Simulation summary

hybrid DFT (HSE06) gives oxygen-vacancy–hydrogen complex near the interface of an amorphous ZrO2 film on amorphous Al2O3 (0.1 Å into the a-Al2O3 from interface 1) (remark: one site in one model; shallow levels aren't counted; the passivant doesn't stay bonded at the defect; the defect moves or rebonds away from this site; includes a wider rearrangement of the stack) a stable charge state at the VBM of amorphous ZrO2 of 3 e and a thermodynamically stable charge state for E_F at the a-ZrO2 CBM of -1 e.
hybrid DFT (HSE06) gives interstitial oxygen near the interface between amorphous ZrO2 and the underlying amorphous SiO2 (amorphous ZrO2 layer, 0.6 Å away from interface 1, bonded to 2 oxygen when the charge is +2, and to 2 silicon and 1 zirconium when it is -2) (remark: one site in one model; shallow levels aren't counted; includes a wider rearrangement of the stack; the defect moves or rebonds away from this site; its depth differs with its charge) a stable charge state at the VBM of amorphous ZrO2 of 2 e and a thermodynamically stable charge state for E_F at the a-ZrO2 CBM of -2 e.